Crystal, Space group, Method, Energy of mixing from Li2SrSnSe4 and Li2SrSnTe4 in the I-42m structure [meV/atom]
Li2SrSnTeSe3, Cm, LDA, 8.792